At the rev-vdW-DF2 level, CH₃C(C)CH adsorbed on the Rh(111) surface shows a minimum adsorbate–surface C–Rh distance of 1.94 Å, a r_max(C–C), adsorbate-internal bonds of 1.50 Å and an adsorbate C–H bond length of 1.10 Å.